Cu(111) (clean surface), reaction RuCp2 → C10H9Ru* + H* (by C-H scission; RuCp2 = bis(cyclopentadienyl)ruthenium) at a full inhibitor layer of butanethiol (bound by BuSH → C4H9S* + ½ H2; 6.1 per nm²), supercell area 1.48 nm², p_gas = 10 Pa | transition-state theory on r2SCAN+rVV10 (remark: not checked against measurements; a surface atom is drawn up, over an unknown barrier; from a constrained structure, not a true saddle; with estimated vibrations) | Arrhenius activation energy of the surface reaction starting from the adsorbed state at 250 °C: 4.69 eV | log10(ν / s⁻¹) of the reaction out of the adsorbed state at 250 °C: 12.7 | lg(k/s⁻¹) for the reaction starting from the adsorbed state, 250 °C: -32.5 | log10 of the probability of reaction per gas-surface collision at 250 °C: -46.2
diamond cubic Si (Fd-3m, #227), Zn_i center, charge 0, atom: Si with 4 Si at 2.36 to 2.41 Å and 1 Zn at 2.46 Å, 2.5 Å from the defect | PBEsol ΔSCF on r2SCAN geometries (remark: such values missed their lab check; one k-point can split like atoms by about 0.3 eV; the frozen core may make Si's shifts 10 to 20% too large) | Si 2p XPS chemical shift relative to the defect-free host: 0.24 eV